Calculated properties

optB88-vdW//rev-vdW-DF2 predicts that Cl–H bond scission in adsorbed HCl on Mo(321) with a Cl precoverage of 9.0 × 10^14 cm⁻² (supercell area of 1.11 nm²) (remark: the same calculation in rev-vdW-DF2 missed its lab check on clean surfaces' barriers; the layer rearranges into a higher form than its reference, and a lower one may exist; the saddle is mainly another motion than the bond's breaking) has an activation energy (Ea) relative to the adsorbed reactant state of 0.64 eV, a reverse activation energy relative to the separately adsorbed products of 1.81 eV and a saddle-point energy with respect to the gaseous reactant of 0.38 eV.